Simulation summary

S⁻ production by DEA to gas-phase PS₂ with PS as the neutral fragment | ωB97M-V//ωB97X-D3(BJ) (remark: not checked against measurements) | reaction threshold energy from thermochemistry at 0 K: 1.01 eV
gas-phase ion-pair formation e⁻ + ZnEt(OMe) → ZnEt⁺ + OCH3⁻ + e⁻ | B2GP-PLYP-D3(BJ)//ωB97X-D3(BJ) (remark: not checked against measurements) | reaction threshold energy from thermochemistry at 0 K: 9.10 eV
electron-induced ion-pair dissociation of gaseous RuCl(CO) into CO⁺ and RuCl⁻ | r2SCAN-D4//ωB97X-D3(BJ) (remark: not checked against measurements; a ground state's spin is unsure) | reaction threshold energy from thermochemistry at 0 K: 14.60 eV
gas-phase reaction e + SbO(OH)₂ → Sb(OH)₂ + O⁺ + 2e | ωB97M-V//ωB97X-D3(BJ) (remark: not checked against measurements) | reaction threshold energy from thermochemistry at 0 K: 17.02 eV
gas-phase dissociative ionization e⁻ + c-C3F6O → C3F5O⁺ (SMILES FC(F)(F)[C]1OC1(F)F) (rearranged) + F + 2 e⁻, parent molecule: hexafluoropropylene oxide | r2SCAN-D4//ωB97X-D3(BJ) | reaction threshold energy from thermochemistry at 0 K: 13.43 eV
the gas-phase ion-pair formation e⁻ + PbS2 → PbS⁺ + S⁻ + e⁻ | PBE0-D3(BJ)//ωB97X-D3(BJ) (remark: not checked against measurements) | reaction threshold energy from thermochemistry at 0 K: 8.53 eV
gas-phase electron-impact dissociative ionization e + InH₃(OH₂) → InH₂(OH₂)⁺ + H + 2e | r2SCAN-D4//ωB97X-D3(BJ) (remark: not checked against measurements) | reaction threshold energy from thermochemistry at 0 K: 8.88 eV
the gas-phase dissociative electron attachment e⁻ + RuO2Cl2 → RuOCl2⁻ + O | ωB97M-V//ωB97X-D3(BJ) (remark: not checked against measurements; unsure, as CCSD(T) disagrees) | reaction threshold energy from thermochemistry at 0 K: 0.27 eV
gas-phase electron-impact dissociative ionization e + MgFCl → MgF⁺ + Cl + 2e | ωB97M-V//ωB97X-D3(BJ) (remark: not checked against measurements) | reaction threshold energy from thermochemistry at 0 K: 12.56 eV
gas-phase negative ion formation via e⁻ + IrO₂H → Ir(O)H⁻ + O | r2SCAN-D4//ωB97X-D3(BJ) (remark: not checked against measurements) | reaction threshold energy from thermochemistry at 0 K: 4.15 eV
gas-phase ion-pair formation e⁻ + ScCl2(NHMe) → ScCl(NHMe)⁺ + Cl⁻ + e⁻ | ωB97M-V//ωB97X-D3(BJ) (remark: not checked against measurements) | reaction threshold energy from thermochemistry at 0 K: 7.96 eV
the gas-phase dissociative electron attachment e⁻ + AsHPh → AsH⁻ + Ph | CCSD(T)//ωB97X-D3(BJ) (remark: not checked against measurements) | reaction threshold energy from thermochemistry at 0 K: 2.02 eV